Compound & System & Theory & Remark & non-dissociative adsorption energy (negative if bound) [eV] \\
\hline
amorphous SiO$_2$ surface with an OH density of 4.1 nm⁻² & HfCl4 adsorbed on a full inhibitor layer of benzotriazole (bound by benzotriazole + OH* → C6H4N3* + H2O; 2.1 per nm²), 1.45 nm² supercell & ωB97M-V//r²SCAN+rVV10 & not checked against measurements; one patch of a glass that a learned potential made; the slab has a lower form & -1.22 \\